## 3C-SiC (F-43m) with Mn on 3.12% of the C sites (1.5×10²¹ cm⁻³), periodic array of neutral dopants, at the undoped r2SCAN lattice, site symmetry m, no spin-orbit coupling
HSE06 on r²SCAN geometries results
remark: not checked against measurements; another form is close in energy, and other methods may prefer it
calculated mean energy of the lowest minority-spin Mn d level in the gap (above the valence band edge): 0.51 eV
calculated bottom of the lowest minority-spin Mn d level in the gap (above the valence band edge): 0.30 eV
calculated top of the lowest minority-spin Mn d level in the gap (above the valence band edge): 0.690 eV
filling of the lowest minority-spin Mn d level in the gap: 100 %
share on Mn of the lowest minority-spin Mn d level in the gap: 50 %